Computed values

At the PET-OMat-S (machine-learned potential) level, orthorhombic Hf3Pt2NiSi3 (Imm2) shows a G_Hill of 76.50 GPa, a VRH Young's modulus of 194.5 GPa, a Hill-averaged Poisson ratio of 0.271, a polycrystalline longitudinal sound velocity of 4.708 km/s, a transverse sound velocity vt of the polycrystalline aggregate of 2.637 km/s and a Debye temperature (elastic) of 333.9 K.